Computed values

According to r²SCAN on HSE06 geometries, a vanadium atom occupying an In lattice site in bixbyite In2O3 (charge 0, spin 1, on the In site with 6 O at a mean 2.19 Å, about C2 symmetry, nucleus: In with 6 O at 2.14 to 2.23 Å, 3.33 Å from the atom with the most spin, mean of 2 alike) (remark: rough, as it's sensitive to the k-mesh; the isotropic part lacks core polarization) has a ¹¹⁵In isotropic hyperfine constant of 83.6 MHz and an anisotropic ¹¹⁵In hyperfine interaction constant b (A∥ = a + 2b) of 1.16 MHz.